Calculations on a Tc interstitial defect (Tc$_\text{i}$) in Si (charge 0, spin 1/2, about D2d symmetry, nucleus: Si with 4 Si at 2.36 Å, 5.93 Å from the atom with the most spin, mean of 8 alike) with HSE06 (remark: sensitive to the k-mesh; the isotropic part lacks core polarization) yield an isotropic ²⁹Si hyperfine coupling a of -7.66 MHz and an axial ²⁹Si hyperfine coupling b (A∥ = a + 2b) of -0.53 MHz.